La4Ru2Cu [Cm]; DFT (r2SCAN); nearest-neighbour bond length d(La–Ru): 2.72 Å; nearest-neighbour bond length d(Ru–Cu): 2.83 Å; nearest-neighbour bond length d(La–Cu): 2.98 Å
TaNbCAs [P63mc, No. 186]; DFT (r2SCAN); elastic shear modulus: 135 GPa; modulus of elasticity: 337 GPa; Poisson's ratio (μ): 0.25; crystal density: 10.5 g/cc; K: 223 GPa; universal elastic anisotropy index: 0.29
calcium iridium oxide (Ca3IrO6) [R-3, No. 148]; DFT (r2SCAN); size of the spin moment per iridium atom with spin-orbit interaction included: 1.13 μB; size of the spin moment per oxygen atom with spin-orbit interaction included: 0.16 μB
C8H14Cl2N2O2Pd [P-1, No. 2]; r2SCAN+SOC; VB spin splitting: 0.00 meV; VB spin-splitting coefficient α: 0.00 eV Å; conduction-band spin splitting Δ_c: 0.00 meV; spin-splitting coefficient α for conduction electrons: 0.00 eV Å
Pt2InSn [P-6m2]; DFT (r2SCAN); imaginary part of the dielectric constant due to interband transitions at 3 eV: 9.7; imaginary part of the dielectric constant due to interband transitions at 5 eV: 8.6
Ba2Ca2Cu3HgO8 [P4/mmm, No. 123]; DFT (r2SCAN); B_0: 97 GPa; vs observed: Ba2Ca2Cu3HgO8 (Hg-1223, P4/mmm): bulk modulus = 92.6 GPa (optimally doped)
Co3Mn3Sb2O16 [P1]; r2SCAN+U; calculated bandgap: 1.5 eV
Ta-Au compound TaAu3 [P4/mmm, No. 123]; DFT (r2SCAN); unscreened Drude plasma energy: 6.53 eV; unscreened plasma energy (minimum over polarisation directions): 5.15 eV; energy of the lowest-lying plasmon: 11.76 eV; plasmonic figure of merit −ε′/ε″ at 633 nm: 0.57; solar absorptance of an opaque sample: 34 %; light transmittance τ_v of a 10 nm layer: 31 %
cobalt hafnium nitride (CoHf6N4) [Cmcm, No. 63]; DFT (r2SCAN); ρλ figure of merit along the worst transport axis: 34.2 ×10⁻¹⁶ Ω m²
NaCeAgS3 [P21/m]; DFT (r2SCAN); ΔE_hull: 25 meV/atom; energy of cohesion: 4.22 eV per atom; crystal density: 4.24 g/cc
potassium thallium gallium iodide (KTlGa2I4) [P2/m, No. 10]; r2SCAN+rVV10 shifted to the HSE06 gap; refractive index at 589 nm nearly normal to the ab plane: 2.57; principal refractive index at 589 nm (6° from a): 2.59; refractive index along the b axis at 589 nm: 2.59
calcium copper antimonide (CaCuSb) [P63/mmc, No. 194]; DFT (r2SCAN); Pugh's ductility index (B/G): 1.48; P-wave velocity V_P: 4.55 km/s; S-wave velocity V_S: 2.71 km/s; mean acoustic wave velocity: 3.00 km/s; T_D: 313 K; minimum lattice contribution to the thermal conductivity: 0.68 W/(m K)